DFT results

With DFT-PBEsol, we obtain for cubic nickel (Ni) [Fm-3m] (under uniaxial tension along [111], all other stress components relaxed) (remark: not checked against measurements; approximate; only a few wavevectors were tested) a σ_true at first loss of stability (by phonon softening) of 32.8 GPa and a nominal tensile strain at the onset of instability of 13.7 %. With ωB97X-D3(BJ), we obtain for the product complex of the gas-phase protolysis Ir(hfac)(CO)2 + CH3OH → Ir(CH3O)(CO)2 + Hhfac (singlet; Hhfac: hexafluoroacetylacetone (enol), hfac: hexafluoroacetylacetonate) a r_Ir–O (bond cleaved in the reaction) of 2.93 Å, a MBO of the Ir–O bond that breaks in the reaction of 0.09, a r_H–O (bond cleaved in the reaction) of 2.60 Å, a MBO of the H–O bond that breaks in the reaction of 0.00, a d(Ir–O) for the bond formed by the reaction of 1.95 Å and a Mayer bond index of the Ir-O bond that the reaction creates of 0.69. Calculations on C trapped at a vacancy of N in Ti2AlN [P63/mmc] (C next to 6 Ti, including the vacancy's formation, C taken from diamond, removed N referred to the pure element) with r2SCAN+rVV10 on rescaled r2SCAN geometries (remark: not checked against measurements) yield a heat of solution without zero-point correction of 1.88 eV. Calculations on a C dangling bond (backed by three Si) with added H near the interface of SiO2 on the polar faces of 4H-SiC (model 4) (0.9 Å into the 4H-SiC from interface 2, the C face, (000-1), of 4H-SiC against SiO2) with DFT-r2SCAN (remark: one site in one model; a lower structure may be missing; the same calculation in HSE06 missed its lab check) yield a ΔE_pass (molecular H2 reference, E_F at 4H-SiC midgap, negative if exothermic) of -2.02 eV. With DFT-r2SCAN, we obtain for C(i) diffusion in cubic boron arsenide [F-43m] (path: the lowest for long-range travel, charge -2) (remark: an unconfirmed saddle; not checked against measurements) a lowest eigenvalue of the saddle-point elastic dipole tensor relative to the orientation-averaged ground state (positive for lattice expansion) of -11.0 eV, a second-largest eigenvalue of the migration dipole tensor P_sad − ⟨P_gs⟩, ground state averaged over its orientations, positive sign for dilation of 0.0 eV and a largest principal value of the saddle-point elastic dipole tensor relative to the orientationally averaged ground-state dipole tensor (positive for lattice expansion) of 10.4 eV. With DD-RSH-CAM, we obtain for a Ni-for-Y substitution (Ni(Y)) in yttrium aluminum garnet (YAG) a shortest Ni–O bond length, q = -1 of 2.06 Å, an off-center distance of the Ni dopant, charge state -1 of 0.55 Å, a shortest Ni–O bond length, q = -2 of 2.03 Å and an off-center distance of the Ni dopant, charge state -2 of 0.88 Å. Calculations on the Si-H bond of Si(SiH3)F2-H, a cluster model of Si, cleaved in water by HF with H3O⁺ (associative route in 1 M pre-associated etchant with 3 extra explicit solvent waters) with r2SCAN-D4/SMD//B3LYP-D4 (remark: this method missed its lab check; the change with temperature is unreliable) yield a per-bond log10 TST rate (rate in s⁻¹) for 1 M preassociated etchant at T = 80 °C of 4.1. Calculations on an unsupported (10-10) slab of corundum-type α-Al2O3 (space group R-3c) containing 8 cation layers (indices on the 4.8×4.8×13.0 Å cell, (2×1) cell, no passivation, 2 Mg_Al and 1 V_O per 123 Å² supercell, dopants in the top cation layer) with r2SCAN+rVV10 (remark: not checked against measurements) yield a mean doping-induced bond-vector change in cation layer 1 from the dopant-side face of 0.35 Å, a mean doping-induced bond-vector change in cation layer 2 from the dopant-side face of 0.09 Å, a mean doping-induced bond-vector change in cation layer 3 from the dopant-side face of 0.06 Å, a mean doping-induced bond-vector change in cation layer 4 from the dopant-side face of 0.03 Å, a mean doping-induced bond-vector change in cation layer 5 from the dopant-side face of 0.01 Å and a mean doping-induced bond-vector change in cation layer 6 from the dopant-side face of 0.01 Å. With optB88-vdW on rev-vdW-DF2 geometries, we obtain for an ordered monolayer of the carboxylic acid C12H22O2 (R-COOH → RCOO* + ½ H2, R = undec-10-enyl) on bare Ir(111) surface (grafting density 4.49 molecules/nm², 2 per simulation cell) (remark: not checked against measurements; a thicker slab probably binds a little more strongly) a monolayer formation energy per molecule from the uncoated substrate and the vapor (negative values favorable) of -2.02 eV. Calculations on an O atom (bonded to 2 In and 2 Zn; 3.40 Å from the defect) at interstitial H (charge +1; as a hydroxyl; nearest metals Zn at 2.6 Å, In at 2.6 Å, In at 2.7 Å, In at 2.7 Å and In at 2.8 Å) in amorphous phase of In-Ga-Zn-O with 5:1:3 cation stoichiometry with DFT-r2SCAN (remark: such values missed their lab check; a learned potential made the glass) yield a ¹⁷O quadrupolar coupling constant C_Q of -1.17 MHz and a quadrupolar asymmetry parameter η_Q of 0.51. With PBEsol ΔSCF on r2SCAN+rVV10 geometries, we obtain for an O atom (in a molecule with no bond to the surface; bonded to S; accepting 2 H bonds from O) of intact adsorbed MeSO3H on α-cristobalite SiO2(101) slab with single (Q3) silanols at a coverage of 4.9 nm⁻² (surface coverage 0.61 nm⁻²) (remark: not checked against measurements) a core-level O 1s binding-energy shift (relative to O bonded to S in gaseous MeSO3H, 1.43 Å from its heavy neighbour) of -0.54 eV. In the lab, Rh (Fm-3m) shows a work function of 4.9 eV (polycrystal, Richardson fit with A = 100, thermionic emission). With LDA on rescaled PBEsol geometries, we obtain for the (320) surface of cubic rhodium (Rh) [Fm-3m] (stepped surface with (110) terraces, unreconstructed) (remark: not checked against measurements) a workfunction of 4.93 eV.